Computed values

At the CAM-B3LYP+SOC level, In₄Al₃N₇ [R3m] (on the lattice of Sc4Al3N7) shows a computed direct band gap of 6.168 eV.